{"formula": "Ge2PrRu2", "sg": "I4/mmm", "xc": "DFT (r2SCAN)", "L* value": 73, "redness (a*)": 2, "CIELAB b* (+ yellow, − blue)": 7, "C* (CIELAB color)": 7}
{"formula": "Ni3P", "sg": "Pnma", "xc": "DFT (r2SCAN)", "L* value": 78, "redness (a*)": 1, "CIELAB b* (+ yellow, − blue)": 12, "C* (CIELAB color)": 12}
{"formula": "LaAuIn", "sg": "Pnma", "xc": "DFT (r2SCAN)", "L* value": 79, "redness (a*)": -2, "CIELAB b* (+ yellow, − blue)": 10, "C* (CIELAB color)": 11}
{"formula": "N2TiY", "sg": "R-3m", "xc": "DFT (r2SCAN)", "L* value": 50, "redness (a*)": 3, "CIELAB b* (+ yellow, − blue)": -3, "C* (CIELAB color)": 4}
{"formula": "La2RhB10", "sg": "Pbam", "xc": "DFT (r2SCAN)", "L* value": 69, "redness (a*)": 2, "CIELAB b* (+ yellow, − blue)": 4, "C* (CIELAB color)": 5}
{"formula": "BaCa2LaRh", "sg": "P4/mmm", "xc": "DFT (r2SCAN)", "L* value": 75, "redness (a*)": 2, "CIELAB b* (+ yellow, − blue)": -1, "C* (CIELAB color)": 2}
{"formula": "Cu8Pt3", "sg": "C2/m", "xc": "DFT (r2SCAN)", "L* value": 83, "redness (a*)": 1, "CIELAB b* (+ yellow, − blue)": 5, "C* (CIELAB color)": 5}
{"formula": "MnNi5", "sg": "Cmmm", "xc": "DFT (r2SCAN)", "L* value": 83, "redness (a*)": 1, "CIELAB b* (+ yellow, − blue)": 2, "C* (CIELAB color)": 2}
{"formula": "Ag3Ga2", "sg": "Pnma", "xc": "DFT (r2SCAN)", "L* value": 91, "redness (a*)": 2, "CIELAB b* (+ yellow, − blue)": 1, "C* (CIELAB color)": 2}
{"formula": "In9Ir2Sr", "sg": "P6/mmm", "xc": "DFT (r2SCAN)", "L* value": 83, "redness (a*)": -1, "CIELAB b* (+ yellow, − blue)": 2, "C* (CIELAB color)": 2}
{"formula": "Mn6AlSi", "sg": "P4/mmm", "xc": "DFT (r2SCAN)", "L* value": 78, "redness (a*)": -1, "CIELAB b* (+ yellow, − blue)": 5, "C* (CIELAB color)": 5}
{"formula": "I5SiY4", "sg": "C2/m", "xc": "r²SCAN+rVV10", "L* value": 59, "redness (a*)": -2, "CIELAB b* (+ yellow, − blue)": 15, "C* (CIELAB color)": 15}
{"formula": "Ag3MgSr2", "sg": "Cm", "xc": "DFT (r2SCAN)", "L* value": 87, "redness (a*)": -2, "CIELAB b* (+ yellow, − blue)": 3, "C* (CIELAB color)": 4}
{"formula": "Ag7Al2Zn2", "sg": "Imm2", "xc": "DFT (r2SCAN)", "L* value": 86, "redness (a*)": 3, "CIELAB b* (+ yellow, − blue)": 4, "C* (CIELAB color)": 5}
{"formula": "Rh2RuZr3", "sg": "P4/mmm", "xc": "DFT (r2SCAN)", "L* value": 71, "redness (a*)": 7, "CIELAB b* (+ yellow, − blue)": 3, "C* (CIELAB color)": 7}
{"formula": "Al2Co2IrMn2Ni", "sg": "P-4m2", "xc": "DFT (r2SCAN)", "L* value": 76, "redness (a*)": -2, "CIELAB b* (+ yellow, − blue)": 2, "C* (CIELAB color)": 3}
{"formula": "Ag6LaSi2", "sg": "P4/mmm", "xc": "DFT (r2SCAN)", "L* value": 80, "redness (a*)": -3, "CIELAB b* (+ yellow, − blue)": 3, "C* (CIELAB color)": 4}
{"formula": "Ir9ScTa2", "sg": "P4/mmm", "xc": "DFT (r2SCAN)", "L* value": 78, "redness (a*)": -1, "CIELAB b* (+ yellow, − blue)": -5, "C* (CIELAB color)": 5}
{"formula": "Ca4MgSr3", "sg": "P4/mmm", "xc": "DFT (r2SCAN)", "L* value": 89, "redness (a*)": -2, "CIELAB b* (+ yellow, − blue)": 12, "C* (CIELAB color)": 13}
{"formula": "Sc3MgIn4", "sg": "I4/mmm", "xc": "DFT (r2SCAN)", "L* value": 77, "redness (a*)": 1, "CIELAB b* (+ yellow, − blue)": -1, "C* (CIELAB color)": 1}
{"formula": "Li2OSbSc", "sg": "P4/mmm", "xc": "DFT (r2SCAN)", "L* value": 66, "redness (a*)": -1, "CIELAB b* (+ yellow, − blue)": -1, "C* (CIELAB color)": 1}
{"formula": "As2BiTeY4", "sg": "P2/m", "xc": "r²SCAN+rVV10", "L* value": 64, "redness (a*)": 2, "CIELAB b* (+ yellow, − blue)": -3, "C* (CIELAB color)": 4}
{"formula": "Ag5Ir2La4", "sg": "P2/m", "xc": "DFT (r2SCAN)", "L* value": 77, "redness (a*)": 2, "CIELAB b* (+ yellow, − blue)": 5, "C* (CIELAB color)": 5}
{"formula": "YIrGa3", "sg": "P21/m", "xc": "DFT (r2SCAN)", "L* value": 77, "redness (a*)": -2, "CIELAB b* (+ yellow, − blue)": 0.00, "C* (CIELAB color)": 2}